DFT results

When α-SnO (P4/nmm) is calculated with PBE, the near-Fermi-level density of states (DOS, window half-width ≈ 0.2 eV) is 0.036 states/eV per atom.
We ran LDA on the (0001) face of Pt3Pa (P63/mmc, No. 194) (7.5 Å film) and found that its near-Fermi-level density of states (DOS, window half-width ≈ 0.2 eV) is 1.015 states/eV per atom.
We ran PBEsol on the (11-20) face of In3NiPd (P3m1, No. 156) (8.9 Å film) and found that its near-Fermi-level density of states (DOS, window half-width ≈ 0.2 eV) is 0.445 states/eV per atom.
When the (11-20) face of θ-tantalum mononitride (P-6m2, No. 187) (4.4 Å film) is calculated with WC, the near-Fermi-level density of states (DOS, window half-width ≈ 0.2 eV) is 0.983 states/eV per atom.
We ran PBE on the (110) surface of FePt2Ni (P4/mmm) (7.7 Å film) and found that its near-Fermi-level density of states (DOS, window half-width ≈ 0.2 eV) is 1.319 states/eV per atom, its spin polarization around the Fermi energy is -50.26 % and its largest atomic spin magnetic moment is 3.171 μB.
We ran PBE+D3(BJ) on a 2D sheet of NbNBr (P3m1, No. 156) (1 layer) and found that its near-Fermi-level density of states (DOS, window half-width ≈ 0.2 eV) is 1.319 states/eV per atom.
We ran PBE on BiAuTe4 (P2/m, No. 10) and found that its near-Fermi-level density of states (DOS, window half-width ≈ 0.2 eV) is 0.381 states/eV per atom.
We ran PBE on the (100) surface of ZrTiSn2 (Pmn21) (8.5 Å film) and found that its near-Fermi-level density of states (DOS, window half-width ≈ 0.2 eV) is 0.844 states/eV per atom.
When the (010) surface of Nb2W3 (Fmmm) (9.1 Å film) is calculated with r²SCAN, the near-Fermi-level density of states (DOS, window half-width ≈ 0.2 eV) is 0.725 states/eV per atom.
When a slab cut parallel to the (10-10) plane of InP (indium(III) phosphide) (about 10 Å thick, with Sb for the outermost P) is calculated with LDA (remark: doubtful), the near-Fermi-level density of states (DOS, window half-width ≈ 0.2 eV) is 0.436 states/eV per atom.
We ran PBEsol on the (0001) face of α-zirconium (10.2 Å film) and found that its near-Fermi-level density of states (DOS, window half-width ≈ 0.2 eV) is 1.559 states/eV per atom.
We ran LDA on the (11-20) face of Al3Ag (P-6m2, No. 187) (4.3 Å film) (remark: doubtful) and found that its near-Fermi-level density of states (DOS, window half-width ≈ 0.2 eV) is 0.372 states/eV per atom.